| compound | system | functional | remark | transition-state H–Cl distance (reacting atoms) [Å] | transition-state Mo–O distance (reacting atoms) [Å] | transition-state O–H distance (reacting atoms) [Å] | transition-state Mo–Cl distance (reacting atoms) [Å] |
|---|---|---|---|---|---|---|---|
| amorphous SiO2 surface with an OH density of 4.1 nm⁻² | reaction O-H* + MoCl5 → O-MoCl4* + HCl at a full inhibitor layer of butanoic acid (bound by nPrCOOH + OH* → C4H7O2* + H2O; 3.4 per nm²), 1.45 nm² cell | r²SCAN+rVV10 | an unconfirmed saddle; one patch of a glass that a learned potential made; the slab has a lower form | 1.46 | 2.06 | 1.32 | 2.69 |
| amorphous Al2O3 surface with an OH density of 7.2 nm⁻² | reaction O-H* + MoO2Cl2 → O-MoO2Cl* + HCl at a full inhibitor layer of butylamine (bound by BuNH2 + OH* → C4H10N* + H2O; 3.6 per nm²), less one molecule per cell,, 1.11 nm² cell | r²SCAN+rVV10 | an unconfirmed saddle; one patch of a glass that a learned potential made; the slab has a lower form | 1.45 | 1.95 | 1.34 | 3.01 |
| Cu2O(100) with 5.6 bridging OH per nm² (a model of copper's native oxide) | reaction O-H* + MoCl5 → O-MoCl4* + HCl at a full inhibitor layer of (dimethylamino)trimethylsilane (bound by SiMe3(NMe2) + H* → SiC3H9* + C2H7N; 2.8 per nm²), 1.43 nm² cell | r²SCAN+rVV10 | an unconfirmed saddle | 1.37 | 1.81 | 1.54 | 2.90 |
| amorphous TiO2 surface with an OH density of 4.1 nm⁻² | reaction O-H* + MoO2Cl2 → O-MoO2Cl* + HCl at a full inhibitor layer of butylphosphonic acid (bound by BuPO3H2 + OH* → PC4H10O3* + H2O; 3.4 per nm²), less one molecule per cell,, 1.46 nm² cell | r²SCAN+rVV10 | an unconfirmed saddle; one patch of a glass that a learned potential made; the reference layer relaxed to a lower form | 1.38 | 1.88 | 1.49 | 3.61 |
| β-Si3N4(0001) with 6.0 OH and 6.0 NH per nm² | reaction O-H* + MoO2Cl2 → O-MoO2Cl* + HCl at a full inhibitor layer of bis(dimethylamino)dimethylsilane (bound by SiMe2(NMe2)2 + H* → SiC4H12N* + C2H7N; 2.0 per nm²), 1.50 nm² cell | r²SCAN+rVV10 | an unconfirmed saddle; the slab has a lower form | 1.47 | 2.04 | 1.30 | 3.51 |